Calculated properties

cubic K2CrF6 | r²SCAN+U fit to orders, mean field | TC^MFA (total-energy mapping) 1 K
tetragonal MgFeO2 (I41/a, tetragonal), transition: Curie | r²SCAN+U fit to orders | TC^MFA (total-energy mapping) 99 K | Weiss temperature θ from a fit to spin-configuration energies 99 K | magnon bandwidth from energy mapping 35 meV
V5F12 (P2), transition: Curie | r²SCAN+U fit to orders, mean field | TC^MFA (total-energy mapping) 336 K
rhombohedral YMo3O6 (R3, rhombohedral), transition: Curie | r²SCAN+U fit to orders, mean field | TC^MFA (total-energy mapping) 422 K
monoclinic Mn2O3 (Cc, monoclinic), transition: Curie | r²SCAN+U fit to orders, mean field | TC^MFA (total-energy mapping) 240 K
jacobsite (MnFe2O4), transition: Curie | r²SCAN+U fit to orders | TC^MFA (total-energy mapping) 716 K | Weiss temperature θ from a fit to spin-configuration energies -810 K | magnon bandwidth from energy mapping 101 meV | Dsw (energy-mapping method) 363 meV Å²; vs experimental value: Curie-Weiss temperature = 580 K (spinel, polycrystal, magnetic susceptibility)
orthorhombic Tl2CrBr4 (Cmce, orthorhombic) | r²SCAN+rVV10 fit to orders, mean field | TC^MFA (total-energy mapping) 717 K
orthorhombic KCrI3 (Pnma, orthorhombic) | r²SCAN fit to orders, mean field | TC^MFA (total-energy mapping) 329 K
orthorhombic CrVMoO6 (Pmn21, orthorhombic), transition: Curie | r²SCAN+U fit to orders, mean field | TC^MFA (total-energy mapping) 284 K
orthorhombic Zn2MnPI3 (Pmm2, orthorhombic), transition: Curie | r²SCAN fit to orders | TC^MFA (total-energy mapping) 1383 K | Weiss temperature θ from a fit to spin-configuration energies -2624 K
rhombohedral CoPdF6 (R-3, rhombohedral) | r²SCAN+U fit to orders, mean field | TC^MFA (total-energy mapping) 22 K
rhombohedral MgMn2Cr2Se6 (R-3, rhombohedral), transition: Curie | r²SCAN fit to orders | TC^MFA (total-energy mapping) 243 K | Weiss temperature θ from a fit to spin-configuration energies 183 K | magnon bandwidth from energy mapping 72 meV | Dsw (energy-mapping method) 74 meV Å²
monoclinic double perovskite Lu2NiMnO6 | r²SCAN+U fit to orders, mean field | TC^MFA (total-energy mapping) 126 K
hexagonal RbNiF3, transition: Curie | r²SCAN+U fit to orders | TC^MFA (total-energy mapping) 181 K | Weiss temperature θ from a fit to spin-configuration energies -165 K | magnon bandwidth from energy mapping 64 meV | Dsw (energy-mapping method) 248 meV Å²; vs experimental value: Curie-Weiss temperature = -130 K (6H)
monoclinic CoFe3O6 (Cm, monoclinic), transition: Curie | r²SCAN+U fit to orders | TC^MFA (total-energy mapping) 958 K
cubic KPdCrF6 (F-43m, cubic), transition: Curie | r²SCAN+U fit to orders, mean field | TC^MFA (total-energy mapping) 240 K
triclinic Na4Cu3Cr6S12 (P1, triclinic), transition: Curie | r²SCAN+rVV10 fit to orders | TC^MFA (total-energy mapping) 225 K | Weiss temperature θ from a fit to spin-configuration energies 211 K | magnon bandwidth from energy mapping 68 meV | Dsw (energy-mapping method) 52 meV Å²
MnBr2 (C2/m), transition: Curie | r²SCAN+U fit to orders, mean field | TC^MFA (total-energy mapping) 80 K
orthorhombic KMn2GaO6 (Cmcm, orthorhombic), transition: Curie | r²SCAN+U fit to orders, mean field | TC^MFA (total-energy mapping) 122 K
monoclinic ZnMn2F6 (C2/m, monoclinic), transition: Curie | r²SCAN fit to orders | TC^MFA (total-energy mapping) 71 K | Weiss temperature θ from a fit to spin-configuration energies -66 K | magnon bandwidth from energy mapping 12 meV | Dsw (energy-mapping method) 23 meV Å²
tetragonal Mg2VO4 (I41/amd, tetragonal) | r²SCAN+U fit to orders, mean field | TC^MFA (total-energy mapping) 4 K
orthorhombic CrThSe3 (Pnma, orthorhombic) | r²SCAN fit to orders, mean field | TC^MFA (total-energy mapping) 131 K
trigonal NiMn2F6 (P-31m, trigonal), transition: Curie | r²SCAN+U fit to orders | TC^MFA (total-energy mapping) 117 K | Weiss temperature θ from a fit to spin-configuration energies -90 K | magnon bandwidth from energy mapping 48 meV | Dsw (energy-mapping method) 52 meV Å²
tavorite-type V(PO4)F | r²SCAN+U fit to orders, mean field | TC^MFA (total-energy mapping) 13 K